| Crystal | Case | Method | Remark | Lower limit of log10 of the uptake rate on TiN(100) over that on SiO2 (550 °C) | Upper limit of log10 of the uptake rate on TiN(100) over that on SiO2 (550 °C) |
|---|---|---|---|---|---|
| TiN(100) (bare) versus OH-terminated a-SiO2 at 4.1 per nm² | initial uptake of MoOCl4 after the inhibitor pyridine (100 Pa; a layer with a one-molecule gap in each cell wherever it stays), precursor supplied at 10 Pa | transition-state theory on optB88-vdW//r²SCAN+rVV10 (no better than guessing on published processes) | r2SCAN+rVV10 missed its lab check on sticking probabilities; first steps on ideal surfaces, not a film's selectivity; one patch of a glass that a learned potential made; the limits are for a further step that takes 1 s or no time; the slab has a lower form; this approach missed its lab check on selectivity; uptake on TiN(100) may be too high | -1.8 | 2.4 |